Computed values

compound  case  theory  remark  result
amorphous Ga-Zn oxide (Ga:Zn = 2:1)  Ga atom (bonded to 4 O; 2.81 Å from the defect) at an O vacancy (charge 0; the missing O was bonded to 3 Ga; nearest metals Ga at 1.4 Å, Ga at 1.5 Å, Ga at 2.8 Å, Ga at 3.4 Å and Ga at 3.6 Å)  HSE06 on r2SCAN geometries  such values missed their lab check; a learned potential made the glass; includes a lasting rearrangement of the glass  gallium-71 quadrupolar coupling C_Q 17.6 MHz
amorphous In-Ga-Zn-O (In:Ga:Zn = 1:4:1)  Ga atom (bonded to 4 O; 2.37 Å from the defect) at interstitial H (charge -1; as a hydroxyl; nearest metals Ga at 2.4 Å, Ga at 2.5 Å, Ga at 2.6 Å, Ga at 3.0 Å and In at 3.1 Å)  HSE06 on r2SCAN geometries  such values missed their lab check; a learned potential made the glass; metals trap two of the electrons, and in HSE06 such forms are almost never as stable as charge +1  gallium-71 quadrupolar coupling C_Q 9.3 MHz
non-crystalline Ga-Zn oxide of metal composition Ga:Zn = 5:1  Ga atom (bonded to 5 O; 2.10 Å from the defect) at an O vacancy (charge 0; the missing O was bonded to 3 Ga; nearest metals Ga at 1.6 Å, Ga at 1.7 Å, Ga at 2.1 Å, Zn at 2.8 Å and Ga at 3.0 Å)  r2SCAN  such values missed their lab check; a learned potential made the glass  gallium-71 quadrupolar coupling C_Q 9.6 MHz; η$_Q$ 0.49
non-crystalline Ga-Zn oxide of metal composition Ga:Zn = 1:1  Ga atom (bonded to 4 O at 1.81 to 1.92 Å) (the 5th highest in coupling of 6 such), defect-free, quenched sample 3  r2SCAN with semicore states  such values missed their lab check; a learned potential made the glass  gallium-71 quadrupolar coupling C_Q -18.1 MHz
amorphous In-Ga-Zn-O (In:Ga:Zn = 2:3:1)  Ga atom (bonded to 4 O; 3.66 Å from the defect) at an O vacancy with one H 2.1 Å away (charge -1; as H on metal; the missing O was bonded to 1 In and 2 Ga; the metals nearest to the vacant site are Ga at 1.6 Å, Ga at 1.6 Å, In at 2.3 Å, Ga at 3.5 Å and Ga at 3.8 Å)  r2SCAN  such values missed their lab check; a learned potential made the glass; metals trap two of the electrons, and in HSE06 such forms are almost never as stable as charge +1  gallium-71 quadrupolar coupling C_Q 16.3 MHz; η$_Q$ 0.47
non-crystalline In-Ga oxide of metal composition In:Ga = 1:5  Ga atom (with a share of the trapped electrons; neighbours O at 1.82, 1.88 and 1.94 Å; nearest metal Ga at 2.48 Å; 1.45 Å from the defect) at an O vacancy (charge 0; the missing O was bonded to 3 Ga; nearest metals Ga at 1.5 Å, Ga at 1.5 Å, Ga at 3.4 Å, Ga at 3.7 Å and Ga at 3.7 Å)  HSE06 on r2SCAN geometries  such values missed their lab check; a learned potential made the glass; includes a lasting rearrangement of the glass  gallium-71 quadrupolar coupling C_Q 24.4 MHz; η$_Q$ 0.23
amorphous In-Ga-Zn oxide (In:Ga:Zn = 2:1:1)  Ga atom (with a share of the trapped electrons; neighbours O at 1.91, 1.96 and 2.05 Å; nearest metal Zn at 2.49 Å; 1.65 Å from the defect) at an O vacancy holding one H (charge -1; as H on metal; the missing O was bonded to 1 Ga and 2 Zn; nearest metals Zn at 1.6 Å, Ga at 1.6 Å, Zn at 2.6 Å, Zn at 2.7 Å and Zn at 3.4 Å)  r2SCAN  such values missed their lab check; a learned potential made the glass; it may ionize in a larger cell; metals trap two of the electrons, and in HSE06 such forms are almost never as stable as charge +1  gallium-71 quadrupolar coupling C_Q -26.9 MHz; η$_Q$ 0.86
amorphous In-Ga-Zn-O (In:Ga:Zn = 1:3:6)  Ga atom (bonded to 4 O; 2.17 Å from the defect) at an O vacancy (charge +2; the missing O was bonded to 1 Ga and 3 Zn; nearest metals Zn at 2.0 Å, Zn at 2.0 Å, Ga at 2.2 Å, Zn at 2.8 Å and Ga at 3.0 Å)  r2SCAN  such values missed their lab check; a learned potential made the glass; includes a lasting rearrangement of the glass  gallium-71 quadrupolar coupling C_Q -28.4 MHz; η$_Q$ 0.47
non-crystalline In-Ga oxide of metal composition In:Ga = 1:2  Ga atom (bonded to 4 O at 1.79 to 1.90 Å), defect-free, quenched sample 6  r2SCAN with semicore states  such values missed their lab check; a learned potential made the glass; the sign means little, as η is near 1  gallium-71 quadrupolar coupling C_Q -30.2 MHz
Ga$_2$O$_3$ in the amorphous state  Ga atom (bonded to 5 O; 3.69 Å from the defect) at an O vacancy holding one H (charge -1; as H on metal; the missing O was bonded to 3 Ga; nearest metals Ga at 1.4 Å, Ga at 1.7 Å, Ga at 2.1 Å, Ga at 3.1 Å and Ga at 3.5 Å)  HSE06 on r2SCAN geometries  such values missed their lab check; a learned potential made the glass; metals trap two of the electrons; the sign means little, as η is near 1  gallium-71 quadrupolar coupling C_Q -19.4 MHz
amorphous In-Ga-Zn-O (In:Ga:Zn = 3:2:1)  Ga atom (bonded to 4 O; 2.35 Å from the defect) at interstitial H (charge -1; as a hydroxyl; nearest metals Ga at 2.3 Å, Zn at 2.6 Å, In at 2.7 Å, Ga at 2.7 Å and Ga at 3.0 Å)  LAK on r2SCAN geometries  such values missed their lab check; a learned potential made the glass; it may ionize in a larger cell; metals trap two of the electrons, and in HSE06 such forms are almost never as stable as charge +1  gallium-71 quadrupolar coupling C_Q -16.3 MHz
amorphous In-Ga oxide (In:Ga = 1:1)  Ga atom (bonded to 4 O; 3.66 Å from the defect) at an O vacancy with one H 2.1 Å away (charge -1; as H on metal; the missing O was bonded to 2 In and 1 Ga; the metals nearest to the vacant site are Ga at 1.6 Å, In at 2.0 Å, In at 2.2 Å, In at 3.7 Å and Ga at 3.7 Å)  LAK on r2SCAN geometries  such values missed their lab check; a learned potential made the glass; it may ionize in a larger cell; metals trap two of the electrons, and in HSE06 such forms are almost never as stable as charge +1; the sign means little, as η is near 1  gallium-71 quadrupolar coupling C_Q 21.2 MHz
low-density amorphous InGaZnO$_4$ (4.75 g/cm³)  Ga atom (bonded to 5 O; to 4 O without the defect; 3.49 Å from the defect) at interstitial H (charge -1; as a hydroxyl; nearest metals Zn at 2.6 Å, Zn at 2.7 Å, In at 3.0 Å, Ga at 3.5 Å and In at 3.8 Å)  HSE06 on r2SCAN geometries  such values missed their lab check; a learned potential made the glass; the structure isn't a minimum in HSE06; metals trap two of the electrons, and in HSE06 such forms are almost never as stable as charge +1; includes a lasting rearrangement of the glass  gallium-71 quadrupolar coupling C_Q -20.3 MHz
amorphous In-Ga-Zn oxide (In:Ga:Zn = 1:3:2)  Ga atom (bonded to 4 O; to 5 O without the defect; 2.38 Å from the defect) at an O vacancy (charge +2; the missing O was bonded to 1 In, 2 Ga and 1 Zn; nearest metals In at 2.1 Å, Zn at 2.3 Å, Ga at 2.4 Å, Ga at 2.4 Å and In at 2.8 Å)  r2SCAN  such values missed their lab check; a learned potential made the glass  gallium-71 quadrupolar coupling C_Q 17.7 MHz; η$_Q$ 0.56
non-crystalline In-Ga oxide of metal composition In:Ga = 2:1  Ga atom (bonded to 5 O at 1.86 to 2.05 Å), defect-free, quenched sample 8  LAK on r2SCAN geometries  such values missed their lab check; a learned potential made the glass  gallium-71 quadrupolar coupling C_Q -9.0 MHz
non-crystalline Ga-Zn oxide of metal composition Ga:Zn = 1:2  Ga atom (bonded to 4 O at 1.82 to 1.90 Å), defect-free, quenched sample 4  r2SCAN with semicore states  such values missed their lab check; a learned potential made the glass  gallium-71 quadrupolar coupling C_Q 23.2 MHz